Simulation summary

Fe4Pt4Ni (I4/mmm), (100) surface, 8.1 Å film
functional: DFT (PBEsol)
electron work function: 4.88 eV

GaNZr$_3$ (No. 63)
functional: MACE-MPA-0 (machine-learned potential)
average volume per atom: 17.0 Å3/atom

Bi$_2$Sb$_2$Sc$_2$Te$_9$, two-dimensional structure
functional: HSEsol
calculated largest energy gap near the Fermi level: 1.413 eV
calculated electronic gap between occupied and empty levels: 1.413 eV

BeBr$_3$Cs (No. 12), Se$_{\mathrm{Br}}$ center (5-fold site), 1 of 24 replaced
functional: hybrid DFT (HSE06)
a-axis length: 12.18 angstrom
b lattice parameter: 9.562 angstrom
unit-cell parameter c: 6.117 angstrom
mean dopant–nearest-neighbour distance: 2.168 angstrom
relative change in mean atomic volume: 0.168 %